Computed values

Mo6IrAu (Pm-3, cubic) was studied in DFT (r2SCAN), where its density of states within about 0.2 eV of the Fermi energy equals 1.033 states/eV per atom.
WTaSiN (Pmm2, orthorhombic) was studied in r2SCAN+rVV10, where its density of states within about 0.2 eV of the Fermi energy equals 0.347 states/eV per atom and its average band velocity magnitude at E_F equals 4.839 10⁵ m/s.
Within PBE+D3, ordered CdS0.4Se0.6 (C2/m, monoclinic) (+2.25% shear strain between [100] and [010]) is found to have a density of states within about 0.2 eV of the Fermi energy of 0.102 states/eV per atom.
Ba2FeTaO6 (P4/mmm, tetragonal) (+1.5% shear strain between [001] and [110]) was studied in DFT (LDA), where its density of states within about 0.2 eV of the Fermi energy equals 0.264 states/eV per atom, its spin polarization ratio near the Fermi energy equals -42.23 %, its maximum site-projected spin moment equals 2.728 μB, its E(ε) − E(0) equals 0.985 meV atom⁻¹ and its shearing stress (τ) equals 1.657 GPa.
In experiments on unstrained MnBi (P63/mmc), the ordered moment is 3.8 μB (powder, for Mn, 293 K, form factor extrapolated to H = 0, neutron diffraction). Within DFT-PBEsol, MnBi (P63/mmc, hexagonal) (+1.2% biaxial strain in the (0001) plane) is found to have a density of states within about 0.2 eV of the Fermi energy of 0.490 states/eV per atom, an average band velocity magnitude at E_F of 5.446 10⁵ m/s, a spin polarization ratio near the Fermi energy of 8.78 %, a maximum site-projected spin moment of 3.287 μB and a half-trace of the in-plane stress tensor (compression negative) of 1.413 GPa.
TaNbMo (P3m1, trigonal) was studied in r2SCAN+rVV10, where its density of states within about 0.2 eV of the Fermi energy equals 0.902 states/eV per atom and its average band velocity magnitude at E_F equals 5.134 10⁵ m/s.
Within rev-vdW-DF2, a sheet of Nb2Se3Te is found to have a density of states within about 0.2 eV of the Fermi energy of 0.893 states/eV per atom.
Within DFT-PBEsol, CoB (Pnma, orthorhombic) (+2% uniaxial strain along [100], other dimensions held) (remark: doubtful) is found to have a density of states within about 0.2 eV of the Fermi energy of 0.222 states/eV per atom and an E(ε) − E(0) of 4.148 meV atom⁻¹.
InAlAsBi (P3m1, trigonal) was studied in DFT (r2SCAN), where its density of states within about 0.2 eV of the Fermi energy equals 0.083 states/eV per atom.
Hf5C2N3 (I4/mmm, tetragonal) was studied in revTPSS, where its density of states within about 0.2 eV of the Fermi energy equals 0.229 states/eV per atom.
Within DFT-PBEsol, Li2RhAl (F-43m, cubic) (+1.2% uniaxial strain along [110]) is found to have a density of states within about 0.2 eV of the Fermi energy of 0.330 states/eV per atom, an average band velocity magnitude at E_F of 7.825 10⁵ m/s, an E(ε) − E(0) of 0.786 meV atom⁻¹ and an axial stress under uniaxial loading (tensile positive) of 1.520 GPa.
Within DFT-PBE, Mo2Nb2CN3 (P3m1, trigonal) is found to have a density of states within about 0.2 eV of the Fermi energy of 0.336 states/eV per atom.
Within PW91, VTaC2 (R-3m, rhombohedral) (+3% biaxial strain in the (10-10) plane) is found to have a density of states within about 0.2 eV of the Fermi energy of 0.454 states/eV per atom and an average band velocity magnitude at E_F of 4.423 10⁵ m/s.
Within DFT (LDA), In4N2PSb (Cm, monoclinic) (-1% biaxial strain in the (001) plane) is found to have a density of states within about 0.2 eV of the Fermi energy of 0.177 states/eV per atom, an E(ε) − E(0) of 1.010 meV atom⁻¹ and a half-trace of the in-plane stress tensor (compression negative) of -0.812 GPa.
Hf4CN3 (C2/m, monoclinic) (+3% biaxial strain in the (001) plane) was studied in optB88-vdW, where its density of states within about 0.2 eV of the Fermi energy equals 0.279 states/eV per atom.
rhombohedral Sb (+2.25% biaxial strain in the (11-20) plane) was studied in r2SCAN+D4 (remark: doubtful: the k-mesh, or the interpolation on it, may be too coarse), where its density of states within about 0.2 eV of the Fermi energy equals 0.070 states/eV per atom.